1. AlSc$_2$In$_3$N$_6$ [P31m, #157]: PBEsol (remark: doubtful: it includes the strain energy of another functional's geometry) formation energy -0.78 eV per atom
2. Sn$_6$SSe$_2$Te$_3$ [C2/m, #12]: PBEsol formation energy -0.36 eV per atom
3. skutterudite Ru$_4$LaAs$_{12}$: PBE formation energy -0.48 eV per atom
4. Ti$_2$LaNaO$_6$ [I$\bar{4}$2m, #121]: r²SCAN formation energy -3.37 eV per atom
5. Zn$_2$Cd$_2$S$_3$Se [Pm, #6]: PBEsol (remark: doubtful: it includes the strain energy of another functional's geometry) formation energy -0.65 eV per atom
6. Cr$_3$WO$_8$ [Cmmm, #65]: r²SCAN (remark: doubtful: it includes the strain energy of another functional's geometry) formation energy -2.31 eV per atom
7. Cd$_3$SeTe$_2$ [P$\bar{6}$m2, #187]: PBEsol formation energy -0.25 eV per atom
8. Ga$_2$S$_2$Te [I4$_1$md, #109]: MACE-MPA-0+D3(BJ) (machine-learned potential) formation energy -0.62 eV per atom